DFT results

When a neutral Co-on-Sc antisite defect (Co_Sc) in Sc₂Co₃Si (P6₃/mmc) (36-atom supercell, referenced to the pure elements) is calculated with r2SCAN, the energy of formation is 0.81 eV. We ran HSE06 on a neutral vacant H site (Va_H) (site 2 of 3) in RbCaH₆N₃ (C2/c) (44-atom supercell, referenced to the pure elements) (remark: doubtful: it includes the strain energy of another functional's geometry) and found that its energy of formation is 2.30 eV. We ran r2SCAN+D3(BJ)-ATM on a neutral vacant Ta site (Va_Ta) in lithium orthotantalate (C2/m) (48-atom supercell, referenced to the pure elements) and found that its energy of formation is 17.20 eV. We ran PBEsol on a neutral Te-on-Se antisite (site 1 of 2) in Zn3Se2Te (P3m1) (24-atom cell, from the pure elements) and found that its energy of formation is 0.57 eV. When a neutral vacant O site (Va_O) (site 1 of 8) in ordered Hf₀.₂₅Ti₀.₇₅O₂ (Cm) (36-atom supercell, referenced to the pure elements) is calculated with SevenNet-0 (machine-learned potential), the energy of formation is 4.35 eV. We ran r2SCAN on a neutral Ru-on-V antisite (site 1 of 2) in V2Ru3Ir3 (Pm) (32-atom cell, from the pure elements) and found that its energy of formation is 0.78 eV. When a neutral vacant Sc site (Va_Sc) in Sc₂TaRh₉ (P4/mmm) (48-atom supercell, referenced to the pure elements) is calculated with PBEsol, the energy of formation is 4.82 eV. When a neutral vacant In site (Va_In) (site 3 of 3) in ordered In₀.₃₇₅Ga₀.₁₂₅Al₀.₅As (Cm) (32-atom supercell, referenced to the pure elements) is calculated with r2SCAN (remark: doubtful), the energy of formation is 3.71 eV. We ran r2SCAN on a neutral Pt-on-Ni antisite in Pt4Ni3 (R3) (28-atom cell, Pt-rich) and found that its energy of formation is -0.10 eV. We ran r2SCAN+D3(BJ)-ATM on a neutral Se vacancy (site 7 of 9) in Ta2Se9 (P-1) (44-atom cell, Ta-rich) and found that its energy of formation is 0.10 eV. When neutral interstitial S (Sᵢ) in NbWMoS₆ (P3m1) (36-atom supercell, referenced to the pure elements) is calculated with r2SCAN+SOC (remark: doubtful: it includes the strain energy of another functional's geometry), the energy of formation is 2.64 eV. When a neutral Ga-on-Si antisite defect (Ga_Si) in RuCoGaSi (F4̄3m) (32-atom supercell, referenced to the pure elements) is calculated with mBEEF (remark: doubtful: it includes the strain energy of another functional's geometry), the energy of formation is -0.26 eV. When a neutral Mg-on-Ir antisite defect (Mg_Ir) in Mg₂IrCu₃ (R3̄m) (24-atom supercell, referenced to the pure elements) is calculated with LDA, the energy of formation is 0.95 eV. We ran r2SCAN on a neutral vacant Cu site (Va_Cu) (13-fold site) in ordered Hf₀.₅Ti₁.₅Cu (P4mm) (24-atom supercell, referenced to the pure elements) and found that its energy of formation is 1.45 eV. We ran LDA on a neutral vacant Sc site (Va_Sc) in Sc₂MoAl₃ (R3̄m) (24-atom supercell, referenced to the pure elements) and found that its energy of formation is 3.20 eV. We ran r2SCAN on a neutral vacant C site (Va_C) in LaScC (Pmmn) (36-atom supercell, referenced to the pure elements) and found that its energy of formation is 1.60 eV. When a neutral Sc vacancy in ScNb2B6 (P-31m) (54-atom cell, from the pure elements) is calculated with PBEsol, the energy of formation is 4.00 eV. When a neutral vacant Si site (Va_Si) in Ge₆SiC (R3m) (32-atom supercell, referenced to the pure elements) is calculated with LDA (remark: doubtful: it includes the strain energy of another functional's geometry), the energy of formation is 3.06 eV. When a neutral Ca-on-Sb antisite defect (Ca_Sb) in Ca₂BiSbO₆ (R3) (40-atom supercell, referenced to the pure elements) is calculated with MACE-MPA-0 (machine-learned potential), the energy of formation is 0.07 eV. When a neutral W-on-Mo antisite defect (W_Mo) in ordered W₀.₅Mo₀.₅S₀.₅Se₁.₅ (P2₁/m) (24-atom supercell, referenced to the pure elements) is calculated with rVV10, the energy of formation is 0.35 eV. We ran MACE-MPA-0 (machine-learned potential) on a neutral Pb-on-S antisite defect (Pb_S) (site 1 of 3) in Pb₄CdS₅ (Immm) (30-atom supercell, referenced to the pure elements) and found that its energy of formation is 2.63 eV. When a neutral vacant Ni site (Va_Ni) in NbRhNi₄ (F4̄3m) (24-atom supercell, referenced to the pure elements) is calculated with PBEsol, the energy of formation is 1.62 eV. When a neutral vacant O site (Va_O) (site 3 of 4) in Hf₂TiSiO₈ (Cmm2) (24-atom supercell, referenced to the pure elements) is calculated with r2SCAN (remark: doubtful), the energy of formation is 6.10 eV. We ran r2SCAN+D3(BJ) on a neutral vacant Bi site (Va_Bi) (6-fold site) in a sheet of bismuth telluride (supercell of 30 atoms, under bismuth-rich conditions) (remark: doubtful: it includes the strain energy of another functional's geometry) and found that its energy of formation is 2.41 eV.